First-principles data

| Crystal | Symmetry | Case | Functional | Remark | Result |
|---|---|---|---|---|---|
| ordered W₀.₄Mo₀.₆SSe | Cm, No. 8 | sheet, 1-layer | rVV10 | - | formation energy -0.7 eV/atom |
| AgAl₂Au₂Mg | P-3m1, No. 164 | - | PBEsol | without LO-TO splitting | highest phonon wavenumber at q = 0 (without LO–TO splitting) 273 1/cm |
| Ag₃NbS₂Se₂ | Cmm2, No. 35 | Mo on the Nb site, 1/4 substitution | HSE06 | - | calculated electronic gap between occupied and empty levels 1.143 eV; net magnetic moment of the simulation cell (spin only) 1 μB; highest spin magnetic moment among all atomic sites 0.830 μB |
| MnPb₂Zr₆ | P-62m, No. 189 | - | r2SCAN | - | calculated band gap E_g 0.0 eV |